Simulation summary

## HfZrO4 in Pc, vacancy of Hf, net spin 0 μB at charge 0 and 1 μB at charge -1
HSE06 results
remark: the same atoms are lower as another defect; a lower electronic state was found; one vibration describes it poorly; such values missed their lab check
Huang–Rhys factor S for relaxation in charge state 0 from the geometry of charge state -1: 28
effective vibrational energy ħΩ of the charge 0 state along the 0/-1 configuration coordinate: 86 meV
Huang–Rhys factor S for relaxation in charge state -1 from the geometry of charge state 0: 120
effective vibrational energy ħΩ of the charge -1 state along the 0/-1 configuration coordinate: 33 meV